Crystal & Space group & Theory & Result \\
\hline
RuBaCl$_6$ & C2/c & r2SCAN+rVV10 shifted to the HSE06 gap & n$_∞$ 2.05; optical dielectric constant 4.20; n(589 nm) 2.23; zero-frequency electronic birefringence Δn(0) 0.144; birefringence Δn at 589 nm 0.188; photon energy hν at the 1 per micron onset of direct absorption 2.01 eV \\
BiKCs$_2$F$_6$ & Fm$\bar{3}$m & r2SCAN & 6p orbital population per Bi atom (occupied states) 1.0; Bi 6p-band center vs. VBM (occupied states) -3.93 eV; 2p orbital population per F atom (occupied states) 5.7; F 2p-band center vs. VBM (occupied states) -2.62 eV \\
HgP$_2$ & P$\bar{3}$m1 & r2SCAN+rVV10 & 11 component of the elastic stiffness tensor in Voigt notation 122 GPa; 12 component of the elastic stiffness tensor in Voigt notation 20.5 GPa; 13 component of the elastic stiffness tensor in Voigt notation 10.0 GPa; 33 component of the elastic stiffness tensor in Voigt notation 36.1 GPa; 44 component of the elastic stiffness tensor in Voigt notation 2.9 GPa; 14 component of the elastic stiffness tensor in Voigt notation -3.9 GPa \\
HfU$_3$Tl$_2$O$_{12}$ & R$\bar{3}$m & r2SCAN & Tl-site V$_{zz}$ -6.34 ×10²¹ V/m²; EFG asymmetry (Tl) 0.00; U-site V$_{zz}$ -22.7 ×10²¹ V/m²; EFG asymmetry (U) 0.09; Hf-site V$_{zz}$ 1.40 ×10²¹ V/m²; EFG asymmetry (Hf) 0.00 \\